Computed values

1. VFe4Rh (No. 65): DFT-r2SCAN relative change in magnetic moment per unit volumetric strain, (dM/M)/(dV/V) 0.81, inverse volume compressibility 171 GPa
2. BiMgF6 (No. 163): DFT-r2SCAN effective hole mass parallel to the ab plane 10 m_e, hole mass parallel to the c-axis 17 m_e
3. Mn2VO9 (P21): DFT-HSE06 calculated electronic band gap 1.96 eV
4. C7H9CuMo3N5O10 (No. 11): r2SCAN+rVV10 m_e* along b 8.2 m_e, electron effective mass along the a axis 8.5 m_e
5. K3Np3SnS8 (No. 166): r2SCAN+rVV10 enthalpy of formation -1.65 eV/atom
6. La3Mg3IrPt2 (No. 189): DFT-r2SCAN shortest Mg–Ir distance 2.75 Å, shortest Mg–Pt distance 2.98 Å, shortest La–Ir distance 3.10 Å
7. CaGeO3 wollastonite (No. 2): DFT-r2SCAN electron occupation of the 4s subshell per germanium atom 0.6, normalized first moment of the occupied Ge 4s projected density of states about the VBM -6.75 eV, electron occupation of the 4p subshell per germanium atom 1.0, normalized first moment of the occupied Ge 4p projected density of states about the VBM -3.44 eV, electron occupation of the 2p subshell per oxygen atom 5.1, normalized first moment of the occupied O 2p projected density of states about the VBM -1.71 eV
8. Sr5Ca5Sb6 (Amm2): r2SCAN+rVV10 shortest Ca–Sb distance 3.13 Å, shortest Sr–Sb distance 3.21 Å